Task: estimate the r²SCAN+rVV10 result for a surface N atom (bonded to 3 Si, and to Hf of the adsorbate; 0.2 Å above the adsorbate-free surface's top heavy atom) beside reacted Hf(NMe2)4 (split into C6H17HfN3 (on N and Si), H (on N) and C2H6N (on Si)) on bare (10$\bar{1}$0)-oriented β-Si$_{3}$N$_{4}$ surface (areal coverage of 0.76 per square nanometer) (remark: other products may be lower).
Answer: smallest bond length d(N–Si) 1.77 Å, length of the longest nitrogen–silicon bond 1.84 Å and bond length between surface N and adsorbate Hf 2.41 Å